Computed values

r2SCAN-D4//ωB97X-D3(BJ) run on gaseous CH2(SiMe3)2, name: bis(trimethylsilyl)methane finished: adiabatic ionization energy = 8.35 eV